1. CuTiF6 in P-1: PBEsol net magnetic moment 0.1 μB/atom
2. trigonal In2NP in P3m1: PBEsol (remark: without LO-TO splitting) highest zone-center phonon frequency 487 cm-1